formula & system & theory & result \\
\hline
Co(CO)(NO) on Al/Co-terminated CoAl(110) & - & rev-vdW-DF2 & adsorbate net charge from Bader charge analysis -1.25 e; work-function difference between the surface with and without the adsorbate, one adsorbate per 0.91 nm² 0.15 eV; wavenumber of the stiffest harmonic adsorbate mode 1526 cm-1 \\
Ru(acac)3 adsorbed on Ru(0001) precovered with 5.7 NH per nm² & 1.59 nm² cell, acac: acetylacetonate & rev-vdW-DF2 & adsorbate net charge from Bader charge analysis -1.10 e; work function shift upon adsorption -0.40 eV; wavenumber of the stiffest harmonic adsorbate mode 3100 cm-1 \\
RuCp2 adsorbed on α-cristobalite SiO2(101) with 4.9 single silanols per nm² & non-dissociative adsorption, θ = 0.61 nm⁻² & r2SCAN+rVV10 & Q$_{Bader}$(adsorbate), net 0.06 e; vacuum level shift ΔE$_{vac}$ due to adsorption -0.46 eV \\
O adsorption on bare α-Al$_{2}$O$_{3}$(0001) & 0.73 adsorbates per nm² & r2SCAN+rVV10 & Q$_{Bader}$(adsorbate), net -0.70 e; vacuum level shift ΔE$_{vac}$ due to adsorption 0.13 eV; absolute value of the Hirshfeld magnetic moment on the adsorbate 0.00 Bohr magnetons \\